Computed values

At the DFT (r2SCAN) level, a neutral gallium-site vacancy (V_Ga) (site 2 of 6) in Ga8As3Sb5 [Amm2] (32 atoms/cell) shows a mean outward shift of the defect site's first shell of neighbours of -0.240 Å and a largest shift of a host atom of 0.318 Å.
At the DFT (r2SCAN) level, neutral antisite hafnium on the scandium sublattice (Hf_Sc) in ScHfPt6 intermetallic [P4/mmm] (32 atoms/cell) shows a mean outward shift of the defect site's first shell of neighbours of -0.005 Å and a largest shift of a host atom of 0.013 Å.
At the DFT (r2SCAN) level, neutral antisite aluminum on the magnesium sublattice (Al_Mg) in Mg2IrAl3 intermetallic [P6_3/mmc] (36 atoms/cell) shows a mean outward shift of the defect site's first shell of neighbours of -0.028 Å and a largest shift of a host atom of 0.125 Å.
According to DFT (r2SCAN), a neutral germanium-site vacancy (V_Ge) (site 13 of 15) in Ge15Si [Cm] (64 atoms/cell) has a mean outward shift of the defect site's first shell of neighbours of -0.361 Å and a largest shift of a host atom of 0.414 Å.
According to DFT (r2SCAN), a neutral rhodium-site vacancy (V_Rh) in yttrium ruthenium rhodium carbide YRuRh2C [P4/mmm] (30 atoms/cell) has a mean outward shift of the defect site's first shell of neighbours of -0.148 Å and a largest shift of a host atom of 0.162 Å.
At the DFT (r2SCAN) level, a neutral ruthenium-site vacancy (V_Ru) (next to 3 Mo, 8 Ru and 1 W) in WMo3Ru12 intermetallic [P-6m2] (48 atoms/cell) shows a mean outward shift of the defect site's first shell of neighbours of -0.018 Å and a largest shift of a host atom of 0.047 Å.
At the DFT (r2SCAN) level, a neutral iridium-site vacancy (V_Ir) (next to 2 Co and 10 Ir) in Ir8Co intermetallic [I4/mmm] (27 atoms/cell) shows a mean outward shift of the defect site's first shell of neighbours of -0.021 Å and a largest shift of a host atom of 0.055 Å.
At the DFT (r2SCAN) level, a neutral Ti vacancy (site 1 of 4) in Ti9VSi6 [P312] (32-atom cell) shows a mean outward shift of the defect site's first shell of neighbours of -0.059 Å and a largest shift of a host atom of 0.131 Å.
According to DFT (r2SCAN), a neutral platinum-site vacancy (V_Pt) (next to 4 Pt and 4 Zn) in La2Pt5Zn5 intermetallic [Pmmm] (24 atoms/cell) has a mean outward shift of the defect site's first shell of neighbours of -0.033 Å and a largest shift of a host atom of 0.065 Å.
According to DFT (r2SCAN), a neutral P vacancy (site 1 of 5) in In5GaP5As [Pmm2] (24-atom cell) has a mean outward shift of the defect site's first shell of neighbours of -0.144 Å and a largest shift of a host atom of 0.810 Å.
According to DFT (r2SCAN), a neutral W-on-Rh antisite in W2IrRh [I4/mmm] (32-atom cell) has a mean outward shift of the defect site's first shell of neighbours of 0.020 Å and a largest shift of a host atom of 0.023 Å.
At the DFT (r2SCAN) level, a neutral gallium-site vacancy (V_Ga) (site 1 of 2) in scandium indium gallium nitride ScInGaN3 [C2] (36 atoms/cell) shows a mean outward shift of the defect site's first shell of neighbours of 0.162 Å and a largest shift of a host atom of 0.202 Å.